formula  symmetry  case  theory  remark  volume [Å³ per atom]
SrAg4  I4/mmm  -  r2SCAN+rVV10  -  21.8
CsRbCaCl4  I4mm  -2.4% biaxial strain in the (001) plane  AM05  -  33.8
In2TaAsO8  Cmmm  -  AM05  -  11.8
KLa2NbO6  C2/m  +3% biaxial strain in the (010) plane  DFT-PBEsol  -  16.2
Cd2Mn5Te7  R3m  -  DFT-r2SCAN  not the ground state  33.1
Zr6Ta3Ir2Rh  Cmmm  +1.5% biaxial strain in the (100) plane  DFT-PBEsol  -  18.7
Hg7S3SeTe3  R3m  -  DFT-PBEsol  -  29.6
In2Ga2AlAs5  Imm2  -  PET-OMAD-S+D3(BJ) (machine-learned potential)  -  24.1